| formula | space group | system | theory | remark | result |
|---|---|---|---|---|---|
| PtPdPb₄ | P4/mmm | - | PET-OMat-S (machine-learned potential) | - | G_Hill 12.35 GPa; E_VRH 34.66 GPa; elastic stiffness coefficient c11 75.49 GPa; elastic stiffness coefficient c12 60.77 GPa; elastic stiffness coefficient c13 42.54 GPa; elastic stiffness coefficient c33 93.12 GPa |
| BaGaSiF | P4/nmm | - | r2SCAN meta-GGA | - | theoretical E_gap 0.00 eV |
| GeAt2 | P63mc | - | rev-vdW-DF2 | - | atomic volume 38.1 Å³ per atom |
| Ag₅CoAl₄ | P4/mmm | - | DFT (PBEsol) | - | atomic volume 15.5 Å³ per atom |
| MnRhCoSi | F-43m | -1% biaxial strain in the (001) plane | PBEsol+DMFT | - | long-time d-shell moment in the paramagnet (maximum over sites) 3.564 μB; largest instantaneous d-shell moment m_inst 3.717 μB |
| sodium metaantimonite (NaSbO₂) | C2/c | - | DFT (PBEsol) | - | conduction-band effective mass 0.40 m0 |
| Ni₅CuSb₂ | R3̄m | - | HSE06 hybrid DFT | - | density of electronic states g(E) within roughly 0.2 eV on either side of the Fermi level 0.374 states/eV per atom |
| SrAg₂SnS₄ | I222 | -0.8% uniaxial strain along [010] | PET-OMAD-S+D3(BJ) (machine-learned potential) | - | strain energy 0.162 meV atom⁻¹; uniaxial stress (tension positive) -0.301 GPa |
| Mg₆SnO₈ | Fm3̄m | - | HSE06 hybrid DFT | - | atomic volume 10.3 Å³ per atom |
| MgCd₃Zn₂Se₆ | Cm | -1% biaxial strain in the (001) plane | r2SCAN meta-GGA | - | theoretical Eg^dir 1.467 eV |
| Mn3GeN2 | P63/mmc | - | DFT (PBEsol) | - | atomic volume 9.7 Å³ per atom |
| TiCoGa2 | Cmcm | - | r2SCAN meta-GGA | - | Debye temperature from elastic constants 414.1 K |
| ScIn2BN4 | R3m | - | r2SCAN meta-GGA | - | atomic volume 13.1 Å³ per atom |
| Ba₄PTe₂Br | I4/mmm | - | MS-B86bl | - | hole conductivity effective mass (directional harmonic mean) 0.687 m0 |
| ordered CaHf₀.₅Ti₀.₅O₃ | I4/m | - | HSE06 hybrid DFT | doubtful | conduction-band effective mass 0.91 m0 |
| wurtzite-stannite Cu2CdGeS4 | Pmn21 | -0.5% biaxial strain in the (010) plane | HSE06 hybrid DFT | - | maximum first-shell S–neighbour separation r_max 2.554 Å; ε⊥ (normal to the (010) plane) 0.499 % |
| Co5Pd | P-3m1 | - | HISS | - | maximum spin magnetic moment on a single atom 2.255 μB |
| NiVSb₂ | P6₃/mmc | - | SCAN | doubtful: it includes the strain energy of another functional's geometry | enthalpy of formation -0.10 eV/atom |
| MnFe | Pmma | - | DFT (PBEsol) | - | enthalpy of formation -0.08 eV/atom |
| GdCoPbSi₂ | Aem2 | - | DFT (PBEsol) | - | atomic volume 18.5 Å³ per atom |
| LuAg₄ | I4/m | - | HSE06 hybrid DFT | - | theoretical E_gap 0.00 eV |
| chalcopyrite CuBSe₂ | - | at 3 GPa | SCAN | - | hole conductivity effective mass (directional harmonic mean) 0.401 m0 |
| ordered Hf₀.₅Zr₀.₅O₂ | P4̄m2 | +1.2% biaxial strain in the (001) plane | r2SCAN meta-GGA | doubtful | hole conductivity effective mass (directional harmonic mean) 1.451 m0 |
| Pb₂MgSbAs | Cmc2₁ | - | SCAN | doubtful: it includes the strain energy of another functional's geometry | enthalpy of formation -0.15 eV/atom |